Calculated properties

Calculations on Sn₅Te₇ in P3̄m1 with r2SCAN+rVV10 yield a bulk modulus of 34 GPa.
With r²SCAN, we obtain for MgSc₃Hf₂N₆ in C2/m a bulk modulus of 224 GPa.
With r²SCAN, we obtain for CaMg₅S₆ in C2/m a bulk modulus of 75 GPa.
With r²SCAN, we obtain for Y₂Ir₂In₃ in C2/m a bulk modulus of 106 GPa.